Simulation summary

According to HSE06 ΔSCF on r2SCAN+rVV10 geometries, an N atom (in C4H12N, which has no bond to the surface; bonded to 3 H and C; donating 2 H bonds to O) of reacted tBuNH2 (turned into C4H12N (with H from the slab, with no bond to the surface)) on OH-terminated amorphous SiO2 (4.1 OH nm⁻²) (θ = 0.69 nm⁻²) (remark: not checked against measurements; one small patch, and a learned potential made the glass; the surface is metastable, as it has a lower form; other products may be lower) has a core-level N 1s binding-energy shift (relative to N bonded to 2 H and C in gaseous tBuNH2) of 2.82 eV.